Simulation summary

| compound | symmetry | functional | absorption cross section per particle volume (C_abs/V) for a small sphere immersed in water, 400 to 700 nm [μm²/μm³] | absorption cross section per particle volume (C_abs/V) for a small sphere immersed in water, 700 to 1350 nm [μm²/μm³] |
|---|---|---|---|---|
| La6TeSe3S2 | C2/m, monoclinic | r2SCAN+rVV10 | 33 | 17 |
| YAu2Ga2 | I4/mmm, tetragonal | r2SCAN | 23 | 4.5 |
| Sc4Mg3Pt | P4/mmm, tetragonal | r2SCAN | 25 | 7.2 |
| Sc8CO4N3 | R-3m, rhombohedral | r2SCAN | 22 | 27 |
| NiRh | C2/m | r2SCAN | 9.6 | 2.5 |
| YMgGa | P63/mmc | r2SCAN | 11 | 3.7 |
| LiAu5 | Cmmm, orthorhombic | r2SCAN | 29 | 2.4 |
| RhPt3Ga | Cmcm | r2SCAN | 12 | 3.1 |
| YScAl6 | P-6m2 | r2SCAN | 9.9 | 4.2 |
| Hf2Ni2Sn | P4_2/mnm, tetragonal | r2SCAN | 12 | 3.8 |
| Fe7Co2 | P-3m1, trigonal | r2SCAN | 15 | 5.4 |
| Ir2FeAl | P4/mmm, tetragonal | r2SCAN | 9.6 | 3.2 |
| La2MgNi2Al3 | Cm, monoclinic | r2SCAN | 17 | 5.4 |
| CaYIn2 | P4/mmm, tetragonal | r2SCAN | 15 | 5.4 |
| Sc2WNi9 | P4/mmm, tetragonal | r2SCAN | 8.4 | 2.2 |
| Mg8Pd2Ag | C2/m, monoclinic | r2SCAN | 15 | 4.4 |
| MgHfZr2 | R-3m | r2SCAN | 15 | 5.6 |
| NbPd4Zn5 | P4/mmm | r2SCAN | 20 | 4.2 |
| Sr2Au7Sb | P-4m2, tetragonal | r2SCAN | 26 | 5.8 |
| ordered Zr0.75Ti0.25Ru | Pmmm, orthorhombic | r2SCAN | 9.2 | 4.2 |
| PrPdSn | Pnma | r2SCAN | 17 | 7.6 |
| LaTi2Ir2 | I4/mmm, tetragonal | r2SCAN | 14 | 5.2 |
| LaPtIn5 | P4/mmm | r2SCAN | 15 | 4.8 |
| YPt6Ga4 | P-6m2, hexagonal | r2SCAN | 15 | 5.5 |
| Ni2RhB | Cmcm, orthorhombic | r2SCAN | 18 | 3.3 |
| CaMg2Al | Cmcm | r2SCAN | 15 | 3.2 |
| NaVSe2 | R-3m, rhombohedral | r2SCAN | 7.0 | 2.7 |
| Y2Pd9Sn | P4/mmm, tetragonal | r2SCAN | 12 | 4.7 |
| Ti3Ta3Ge4 | Amm2, orthorhombic | r2SCAN | 14 | 4.9 |
| Ba2CaBiO5 | Cmc2_1, orthorhombic | r2SCAN | 2.9 | 7.0 |
| Ag8Zn | I4/mmm, tetragonal | r2SCAN | 47 | 0.48 |
| Ni2Zn3 | P4/mmm, tetragonal | r2SCAN | 23 | 4.6 |